Task: estimate the B3LYP result for trigonal PtTiS2Se2 [P-3m1] (-2.25% biaxial strain in the (11-20) plane, other dimensions held).
Answer: calculated Eg 0.48 eV

Q: What does HSEsol give for monoclinic Al4Ga2N3P3 [Cm] (+2% biaxial strain in the (100) plane)?
A: The calculated Eg is 1.08 eV.

Q: What does hybrid DFT (HSE06) give for rhombohedral LiNCO [R3m]?
A: The calculated Eg is 6.34 eV.

Task: estimate the DFT (r2SCAN) result for monoclinic Pt3Co7Fe2 [Cm] (-3% biaxial strain in the (001) plane, other dimensions held).
Answer: calculated Eg 0.00 eV

Q: What does DD-PBE0 give for monoclinic C4H4I2HgN2 [C2/c] (on the lattice of C4H4Br2HgN2)?
A: The calculated Eg is 2.34 eV.

Q: What does EV93 give for Sn13C [Imm2]?
A: The calculated Eg is 0.00 eV.

Task: estimate the r2SCAN+rVV10 result for MoPdTe4 [Cm].
Answer: calculated Eg 0.00 eV

Q: What does DFT (r2SCAN) give for La3Cu2Zn4 [C2/m] (+3.6% shear strain between [100] and [010])?
A: The calculated Eg is 0.00 eV.

Task: estimate the hybrid DFT (HSE06) result for orthorhombic CdPb3Se4 [Amm2].
Answer: calculated Eg 0.91 eV

Q: What does DD-RSH-CAM give for As2S2Se [R3m]?
A: The calculated Eg is 0.99 eV.
In the lab, As2S2Se (amorphous) shows an optical gap of 2.1 eV.

Task: estimate the DFT (LDA) result for YCuGeS3 [P21/m].
Answer: calculated Eg 1.02 eV

Q: What does DFT (r2SCAN) give for Co2PdSiO4 [Fmm2]?
A: The calculated Eg is 0.43 eV.